Calculated properties

compound; symmetry; case; method; remark; result
one Zr atom on a free-standing octahedral (1T) PtS2 monolayer missing one S atom from its upper face; -; -; r²SCAN+rVV10; "this method missed its lab check; at its deepest site the atom has taken the place of one Pt, which it pushed off; a lower state that displaces an atom of the sheet isn't counted"; "binding energy (at its deepest site, against the free atom, positive if bound) 7.68 eV; energy relative to bulk Zr (at its deepest site) -1.72 eV; energy relative to an adatom on the pristine sheet (at its deepest site) -2.20 eV"
single Sc atom on bicrystalline freestanding monolayer h-BN, 21.8° tilt boundary, 5-7 ring structure with N-N bonds; -; -; rev-vdW-DF2 on r²SCAN+rVV10 geometries; the same calculation in r2SCAN+rVV10 missed its lab check; "binding energy (at its deepest site, against the free atom, positive if bound) 3.63 eV; energy relative to an adatom on the pristine sheet (at its deepest site) -3.10 eV"
cubic AlRu; Pm-3m; pair of substitutional titanium atoms on the Al sublattice, CsCl type structure, 108-site supercell; r2SCAN; not checked against measurements; binding energy (of the most stable configuration found, positive if they attract) -0.033 eV
one Br atom on free-standing graphene with an N-substituted divacancy (4 rim atoms replaced); -; -; RPBE-D3(0) on r²SCAN+rVV10 geometries; barely checked against measurements; "binding energy (at its deepest site, against the free atom, positive if bound) 0.69 eV; energy relative to ½ Br2 (at its deepest site) 0.43 eV; energy relative to an adatom on the pristine sheet (at its deepest site) 0.11 eV"
one Zr atom on free-standing monolayer 1H-WS2 with a vacancy of one W and all its six S neighbours; -; -; HSE06+rVV10 on r²SCAN+rVV10 geometries; "the same calculation in r2SCAN+rVV10 missed its lab check; the empty opening is metastable"; "binding energy (at its deepest site, against the free atom, positive if bound) 9.23 eV; energy relative to the free atom (at the transition state for passing through) -8.99 eV; energy relative to an adatom on the pristine sheet (at its deepest site) -6.89 eV; energy relative to an adatom on the pristine sheet (at the transition state for passing through) -6.64 eV"
one Cd atom on free-standing monolayer 1H-WSe2 with a vacancy of one W and all its six Se neighbours; -; -; r²SCAN+rVV10; "this method missed its lab check; the empty opening is metastable"; "binding energy (at its deepest site, against the free atom, positive if bound) 3.72 eV; energy relative to bulk Cd (at its deepest site) -2.39 eV; energy relative to an adatom on the pristine sheet (at its deepest site) -3.49 eV"
one Sr atom on free-standing monolayer 1T-ZrS2 with one S vacancy in the upper face; -; -; RPBE on r²SCAN+rVV10 geometries; the same calculation in r2SCAN+rVV10 missed its lab check; "binding energy (at its deepest site, against the free atom, positive if bound) 3.03 eV; energy relative to the free atom (at the transition state for passing through) 0.52 eV; energy relative to an adatom on the pristine sheet (at its deepest site) 0.33 eV; energy relative to an adatom on the pristine sheet (at the transition state for passing through) 3.88 eV"
cubic Cu; Fm-3m; pair of substitutional Si and Ti atoms on the Cu sublattice, 108-site supercell; PBEsol on rescaled r²SCAN geometries; the same calculation in r2SCAN missed its lab check on indium's pairs in Cu and Ag; binding energy (of the most stable configuration found, positive if they attract) 0.059 eV
hexagonal Ru; P63/mmc; substitutional-interstitial Al-B pair (Al on the Ru site), 96-site supercell, 4.51 Å apart, sharing 1 host neighbour, B beside 6 Ru; RPBE on rescaled r²SCAN geometries; "not checked against measurements; the interaction reaches far, so further shells and periodic images may matter"; binding energy (positive if they attract) 0.075 eV
cubic W; Im-3m; substitutional-interstitial Al-O pair (Al on the W site), 108-site supercell, 4.28 Å apart, sharing 1 host neighbour, O beside 4 W; r2SCAN; "not checked against measurements; the interaction reaches far, so further shells and periodic images may matter"; binding energy (positive if they attract) 0.003 eV
cubic Mo; Im-3m; substitutional-interstitial W-N pair (W on the Mo site), 108-site supercell, 4.85 Å apart, sharing 1 host neighbour, N beside 6 Mo; RPBE on rescaled r²SCAN geometries; not checked against measurements; binding energy (positive if they attract) 0.013 eV
cubic Al; Fm-3m; substitutional-interstitial Ti-H pair (Ti on the Al site), 108-site supercell, 1.79 Å apart, sharing 4 host neighbours, H beside 5 Al; PBEsol on rescaled r²SCAN geometries; not checked against measurements; binding energy (positive if they attract) 0.359 eV
one Pb atom on free-standing graphene with a divacancy whose 4 rim atoms are replaced by O; -; -; HSE06+rVV10 on r²SCAN+rVV10 geometries; the same calculation in r2SCAN+rVV10 missed its lab check; "binding energy (at its deepest site, against the free atom, positive if bound) 0.61 eV; energy relative to an adatom on the pristine sheet (at its deepest site) -0.15 eV"
Re single atom + 2 V_Se2 (adjacent columns) in free-standing 1H-MoSe2 monolayer; -; -; HSE06+rVV10 on r²SCAN+rVV10 geometries; the same calculation in r2SCAN+rVV10 missed its lab check; "binding energy (at its deepest site, against the free atom, positive if bound) 5.88 eV; energy relative to an adatom on the pristine sheet (at its deepest site) -4.87 eV"
CuAl2; I4/mcm; Mn-H pair (Mn on Cu's site and interstitial H), θ phase structure, 96-site supercell, 4.38 Å apart, sharing no host neighbours, H beside 2 Al; RPBE on rescaled r²SCAN geometries; "not checked against measurements; the functionals find different magnetic states"; binding energy (positive if they attract) -0.021 eV
one Zr atom on free-standing pristine monolayer 1T-SnS2; -; -; HSE06+rVV10 on r²SCAN+rVV10 geometries; "the same calculation in r2SCAN+rVV10 missed its lab check; may not be converged; a lower state that displaces an atom of the sheet isn't counted"; binding energy (at its deepest site, against the free atom, positive if bound) 6.16 eV
one H atom on free-standing monolayer h-BN with a four-atom hole (one N and its three neighbours) whose 6 rim atoms each carry one H; -; -; r²SCAN+rVV10; barely checked against measurements; "binding energy (at its deepest site, against the free atom, positive if bound) 0.11 eV; energy relative to ½ H2 (at its deepest site) 2.22 eV; energy relative to an adatom on the pristine sheet (at its deepest site) -0.04 eV"
cubic Co; Fm-3m; interstitial N-N pair, 108-site supercell, 3.66 Å apart, sharing 1 host neighbour, each N beside 6 Co; r2SCAN; "not checked against measurements; r2SCAN overstates cobalt's moment"; binding energy (positive if they attract) 0.207 eV
one Nb atom on a free-standing pristine HfSe2 monolayer with the octahedral 1T structure; -; -; HSE06+rVV10 on r²SCAN+rVV10 geometries; "the same calculation in r2SCAN+rVV10 missed its lab check; may not be converged"; "binding energy (at its deepest site, against the free atom, positive if bound) 4.14 eV; energy relative to the free atom (at the transition state for passing through) -1.84 eV"
Zn adatom on free-standing O-doped 1H-MoTe2 monolayer (one upper-face Te replaced by O); -; -; r²SCAN+rVV10; this method missed its lab check; "binding energy (at its deepest site, against the free atom, positive if bound) 0.59 eV; energy relative to the free atom (at the transition state for passing through) 1.67 eV; energy relative to bulk Zn (at its deepest site) 1.10 eV; energy relative to bulk Zn (at the transition state for passing through) 3.36 eV; energy relative to an adatom on the pristine sheet (at its deepest site) -0.38 eV; energy relative to an adatom on the pristine sheet (at the transition state for passing through) 1.88 eV"
cubic Ir; Fm-3m; fluorine-oxygen complex with each atom occupying its own iridium vacancy in an off-centre position, 108-site supercell; RPBE on rescaled r²SCAN geometries; "the same calculation in r2SCAN missed its lab check on indium's pairs in Cu and Ag; may include binding to the vacancies beside the guests; the two sharing one site, which wasn't tried, may be lower; the interaction reaches far, so further shells and periodic images may matter"; binding energy (of the most stable configuration found, positive if they attract) 1.380 eV